At the r2SCAN+rVV10 level, Gd_Hf at the head-to-tail 90° (011) DW in o-HfO2 (Pca21) (twin law (a,c,b) exchanging the b and c axes, defect in the -1 charge state at (0.5, 0.5, 0) of the nonpolar parent structure, one every 74 Å² of wall, wall migration path keeping each O in its own cation tetrahedron) (remark: not checked against measurements; the periodic cell distorts the wall's potential step; the wall slides freely from some places; uncorrected for its images' field, which can attract the wall) shows a migration barrier for the domain-wall step through the defect, easier direction of 0.014 eV, an activation energy for the domain wall to step through the defect (harder direction) of 0.170 eV, an E_a for domain-wall motion past the defect (overall, easy direction) of 0.263 eV and an E_a for domain-wall motion past the defect (overall, hard direction) of 0.294 eV.
According to r2SCAN on r2SCAN+rVV10 geometries, Si substituting for Al at the 180° domain wall on (21-30) in wurtzite AlN (IDB* with kinks every 2½ cells, wall stepping by motion of these kinks, +2% biaxial strain perpendicular to the polar axis, charge state +1, one defect per 82 Å² of wall area) (remark: not checked against measurements; uncorrected for its images' field, which can attract the wall) has a migration barrier for the domain-wall step through the defect, easier direction of 1.427 eV, an activation energy for the domain wall to step through the defect (harder direction) of 1.427 eV, an E_a for domain-wall motion past the defect (overall, easy direction) of 1.449 eV and an E_a for domain-wall motion past the defect (overall, hard direction) of 1.508 eV.
At the HSE06 on r2SCAN+rVV10 geometries level, Gd impurity replacing Zr at the 180° DW on (010) in the polar o-phase (Pca2_1) of ZrO2 (no sign change of the tetragonal X_2⁻ mode, polar layers in register, net charge -1, defect at fractional position (0, 0, 0) of the nonpolar parent, wall area 54 Å² per defect, wall migration by the shift-inside path (O stays in its cation tetrahedron)) (remark: not checked against measurements; the wall slides freely from some places; uncorrected for its images' field, which can attract the wall) shows a migration barrier for the domain-wall step through the defect, easier direction of 0.089 eV, an activation energy for the domain wall to step through the defect (harder direction) of 0.195 eV, an E_a for domain-wall motion past the defect (overall, easy direction) of 0.241 eV and an E_a for domain-wall motion past the defect (overall, hard direction) of 0.314 eV.
According to HSE06 on r2SCAN+rVV10 geometries, C in place of N at the 180° domain wall on (21-30) in wurtzite AlN (an IDB* with a kink every 2½ cells, whose step moves those kinks, charge -1, one defect per 82 Å² of wall) (remark: not checked against measurements; uncorrected for its images' field, which can attract the wall) has a migration barrier for the domain-wall step through the defect, easier direction of 0.866 eV, an activation energy for the domain wall to step through the defect (harder direction) of 0.866 eV, an E_a for domain-wall motion past the defect (overall, easy direction) of 1.087 eV and an E_a for domain-wall motion past the defect (overall, hard direction) of 1.098 eV.
At the r2SCAN on r2SCAN+rVV10 geometries level, La impurity replacing Hf at the 180° DW on (010) in the polar o-phase (Pca2_1) of Hf0.5Zr0.5O2 (with the tetragonal pattern kept and the polar layers in register, cations ordered in planes that alternate along c, at +1% biaxial strain across the polar axis, charge -1, defect at (0, 0, 0) of the non-polar parent's cell, one defect per 53 Å² of wall, wall moving with oxygen staying in its cation tetrahedron) (remark: not checked against measurements; uncorrected for its images' field, which can attract the wall) shows a migration barrier for the domain-wall step through the defect, easier direction of 0.120 eV, an activation energy for the domain wall to step through the defect (harder direction) of 0.292 eV, an E_a for domain-wall motion past the defect (overall, easy direction) of 0.347 eV and an E_a for domain-wall motion past the defect (overall, hard direction) of 0.372 eV.
According to LDA on r2SCAN+rVV10 geometries, Zn substituting for Al at the 180° domain wall on (11-20) in wurtzite AlN (a-plane (armchair) inversion domain boundary, q = -1, one defect in every 107 Å² of boundary, no bowing during motion) (remark: not checked against measurements; uncorrected for its images' field, which can attract the wall) has a migration barrier for the domain-wall step through the defect, easier direction of 1.866 eV, an activation energy for the domain wall to step through the defect (harder direction) of 1.866 eV, an E_a for domain-wall motion past the defect (overall, easy direction) of 2.000 eV and an E_a for domain-wall motion past the defect (overall, hard direction) of 2.000 eV.
At the r2SCAN on r2SCAN+rVV10 geometries level, Sc in place of Ga paired with O in place of N at the 180° domain wall on (10-10) in wurtzite GaN (the zigzag inversion boundary IDB*, charge +1, defect at (0.333, 0.667, 0) and (0.333, 0.667, -0.5) of the non-polar parent's cell, one defect per 99 Å² of wall, wall moving held flat) (remark: not checked against measurements; uncorrected for its images' field, which can attract the wall) shows a migration barrier for the domain-wall step through the defect, easier direction of 3.289 eV, an activation energy for the domain wall to step through the defect (harder direction) of 3.361 eV, an E_a for domain-wall motion past the defect (overall, easy direction) of 3.470 eV and an E_a for domain-wall motion past the defect (overall, hard direction) of 3.719 eV.
At the LDA on r2SCAN+rVV10 geometries level, Sr impurity replacing Hf at the 180° DW on (010) in the polar o-phase (Pca2_1) of Hf0.5Zr0.5O2 (for a defect in the -2 charge state at (0, 0, 0) of the nonpolar parent cell, one per 53 Å² of wall, cation layers alternating along c, tetragonal distortion inverted, polar layers in registry, Pbca-like wall advancing as O moves through the cation plane) (remark: not checked against measurements; uncorrected for its images' field, which can attract the wall) shows a migration barrier for the domain-wall step through the defect, easier direction of 0.734 eV, an activation energy for the domain wall to step through the defect (harder direction) of 0.826 eV, an E_a for domain-wall motion past the defect (overall, easy direction) of 0.902 eV and an E_a for domain-wall motion past the defect (overall, hard direction) of 0.993 eV.
According to PBEsol on r2SCAN+rVV10 geometries, Al in place of Zr paired with a vacancy of O at the 180° domain wall on (010) in polar orthorhombic (Pca21) ZrO2 (with the tetragonal pattern reversed and the polar layers in register, which is locally Pbca, charge +1, defect at (0, 0, 0) and (-0.25, -0.25, 0.25) of the non-polar parent's cell, 3-fold O site, one defect per 54 Å² of wall, wall moving with oxygen crossing the cation plane) (remark: not checked against measurements; uncorrected for its images' field, which can attract the wall) has a migration barrier for the domain-wall step through the defect, easier direction of 0.396 eV, an activation energy for the domain wall to step through the defect (harder direction) of 0.414 eV, an E_a for domain-wall motion past the defect (overall, easy direction) of 0.893 eV and an E_a for domain-wall motion past the defect (overall, hard direction) of 0.931 eV.
At the HSE06 on r2SCAN+rVV10 geometries level, W impurity replacing Hf at the 180° DW on (010) in the polar o-phase (Pca2_1) of HfO2 (defect of charge +2 at (0, 0, 0) in paraelectric parent coordinates, one per 53 Å² of Pbca-like wall, tetragonal pattern inverted, polar layers unshifted, oxygen traversing the cation plane as the wall advances) (remark: not checked against measurements; uncorrected for its images' field, which can attract the wall) shows a migration barrier for the domain-wall step through the defect, easier direction of 1.045 eV, an activation energy for the domain wall to step through the defect (harder direction) of 1.108 eV, an E_a for domain-wall motion past the defect (overall, easy direction) of 1.282 eV and an E_a for domain-wall motion past the defect (overall, hard direction) of 1.283 eV.
According to PBEsol on r2SCAN+rVV10 geometries, Li substituting for Al at the 180° domain wall on (11-20) in wurtzite AlN (a-plane (armchair) inversion domain boundary, q = -2, one defect in every 107 Å² of boundary, no bowing during motion) (remark: not checked against measurements; uncorrected for its images' field, which can attract the wall) has a migration barrier for the domain-wall step through the defect, easier direction of 1.556 eV, an activation energy for the domain wall to step through the defect (harder direction) of 1.556 eV, an E_a for domain-wall motion past the defect (overall, easy direction) of 2.005 eV and an E_a for domain-wall motion past the defect (overall, hard direction) of 2.005 eV.
According to PBEsol on r2SCAN+rVV10 geometries, a vacancy of oxygen at the 180-degree domain wall on (100) in polar orthorhombic (Pca21) Hf0.5Zr0.5O2 (for a defect in the 0 charge state on the 4-fold oxygen site at (0.25, 0.25, 0.25) of the nonpolar parent cell, one per 51 Å² of wall, cation layers alternating along c, tetragonal distortion unreversed, polar layers in registry, wall advancing without O leaving its cation tetrahedron) (remark: not checked against measurements; the fixed cell favours places midway through a step; depends on the cell's width) has a migration barrier for the domain-wall step through the defect, easier direction of 0.258 eV, an activation energy for the domain wall to step through the defect (harder direction) of 0.284 eV, an E_a for domain-wall motion past the defect (overall, easy direction) of 0.355 eV and an E_a for domain-wall motion past the defect (overall, hard direction) of 0.399 eV.